Calculated properties

| Crystal | Space group | System | Method | Remark | Formation enthalpy [eV] |
|---|---|---|---|---|---|
| Ba3Nb2S7 | #139 | neutral S vacancy (site 1 of 3), 24-atom simulation cell, with respect to the elemental phases | rev-vdW-DF2 | doubtful: it includes the strain energy of another functional's geometry | 3.00 |
| ordered GaAs0.5Sb0.5 | #1 | neutral Sb vacancy (site 4 of 4), 48-atom simulation cell, with respect to the elemental phases | PET-OMAD-S (machine-learned potential) | - | 2.22 |
| Sc4SiAsS2 | #10 | neutral As on the S site (site 2 of 2), 32-atom simulation cell, with respect to the elemental phases | PET-OMat-S (machine-learned potential) | - | 1.17 |
| SrAu2ZnSn | #119 | neutral Sn on the Au site, 25-atom simulation cell, with respect to the elemental phases | r²SCAN-L | doubtful: it includes the strain energy of another functional's geometry | 0.48 |
| Au3In4 | C2/m | neutral Au interstitial, 28-atom cell, Au-rich | HSE | doubtful: it includes the strain energy of another functional's geometry | 0.21 |
| ScZrCoGe2 | #12 | neutral Co on the Sc site, 30-atom simulation cell, with respect to the elemental phases | PET-OMat-S (machine-learned potential) | - | 2.80 |
| Ba2LuSbO6 | #225 | neutral Sb on the Lu site, 40-atom simulation cell, with respect to the elemental phases | HSE | doubtful: it includes the strain energy of another functional's geometry | 7.49 |
| Li3ClI2 | #44 | neutral I vacancy, 30-atom simulation cell, with respect to the elemental phases | HSE | - | 3.86 |
| Pt3S4Te2 | #12 | neutral S vacancy, 27-atom simulation cell, with respect to the elemental phases | SCAN+rVV10 | doubtful: it includes the strain energy of another functional's geometry | 2.21 |
| TiCo2Se3 | P21/m | neutral Li interstitial, 24-atom cell, from the pure elements | rVV10 | - | -1.44 |
| Hf6BGe2 | #157 | neutral Hf vacancy (14-fold site), 27-atom simulation cell, with respect to the elemental phases | r²SCAN | - | 3.94 |
| RbHg2InTe4 | #23 | neutral Rb vacancy, 32-atom simulation cell, with respect to the elemental phases | HSE | doubtful: it includes the strain energy of another functional's geometry | 3.83 |
| MnPdO4 | #14 | neutral O vacancy (next to 2 Mn and 1 Pd), 36-atom simulation cell, with respect to the elemental phases | r²SCAN+rVV10 | doubtful: it includes the strain energy of another functional's geometry | 2.40 |
| LaCo2BP | I4mm | neutral La vacancy, 25-atom cell, from the pure elements | optB86b-vdW | doubtful: it includes the strain energy of another functional's geometry | 3.78 |
| YPd2Zn4 | P42/mnm | neutral Pd vacancy, 28-atom cell, from the pure elements | HSE | doubtful: it includes the strain energy of another functional's geometry | 1.95 |
| BaBe2N2 | #140 | neutral N self-interstitial, 30-atom simulation cell, with respect to the elemental phases | GGA-PBEsol | - | 1.59 |
| Zr3TiMoC5 | #8 | neutral interstitial B, 30-atom simulation cell, with respect to the elemental phases | r²SCAN | doubtful: it includes the strain energy of another functional's geometry | 1.50 |
| Zr5P2Se4 | #12 | neutral Zr vacancy (site 2 of 3), 33-atom simulation cell, with respect to the elemental phases | rev-vdW-DF2 | doubtful: it includes the strain energy of another functional's geometry | 2.30 |
| Cu3In2 | P-3m1 | neutral In vacancy, 45-atom cell, Cu-rich | r²SCAN | doubtful | 1.20 |
| TaNb6C3N4 | #8 | neutral Nb vacancy (site 4 of 6), 42-atom simulation cell, with respect to the elemental phases | r²SCAN+SOC | doubtful: it includes the strain energy of another functional's geometry | 4.21 |
| AuBiO2 | #12 | neutral Bi vacancy, 32-atom simulation cell, with respect to the elemental phases | vdW-DF-cx | doubtful: it includes the strain energy of another functional's geometry | 4.99 |
| LaBiO3 | #14 | neutral O self-interstitial, 40-atom simulation cell, with respect to the elemental phases | HSE | doubtful: it includes the strain energy of another functional's geometry | 0.51 |
| Y2Pd5Si2 | #123 | neutral interstitial Ar, 36-atom simulation cell, with respect to the elemental phases | r²SCAN | - | 7.82 |
| Hf2Ta5MoC6 | #1 | neutral Hf vacancy (site 1 of 2), 28-atom simulation cell, with respect to the elemental phases | GGA-PBEsol | - | 4.88 |
| Y5HfN6 | #12 | neutral Y vacancy (site 2 of 3), 36-atom simulation cell, with respect to the elemental phases | r²SCAN+D3(BJ)-ATM | - | 5.08 |
| Mo5Ag | C2/m | neutral Mo vacancy (site 2 of 3), 36-atom cell, Ag-rich | BEEF-vdW | doubtful: it includes the strain energy of another functional's geometry | 2.87 |
| Ca6Zn5Sn | Immm | neutral Ca vacancy (next to 6 Ca, 2 Sn and 6 Zn), 24-atom cell, from the pure elements | r²SCAN+D3(BJ)-ATM | - | 1.58 |
| Zr2Pd3Te10 | #2 | neutral Te vacancy (site 5 of 5), 30-atom simulation cell, with respect to the elemental phases | r²SCAN-L | doubtful: it includes the strain energy of another functional's geometry | 1.16 |
| Na2AgSbBr6 | #146 | neutral Na self-interstitial, 30-atom simulation cell, with respect to the elemental phases | GGA-PBEsol | - | -0.62 |
| In3Ga3WO12 | #146 | neutral Ga vacancy, 38-atom simulation cell, with respect to the elemental phases | GGA-PBEsol | - | 8.81 |
| Ag9In2Ga | #123 | neutral In vacancy, 24-atom simulation cell, with respect to the elemental phases | r²SCAN | - | 0.78 |
| Ba2H3I | #164 | neutral Ba vacancy, 24-atom simulation cell, with respect to the elemental phases | r²SCAN | - | 3.79 |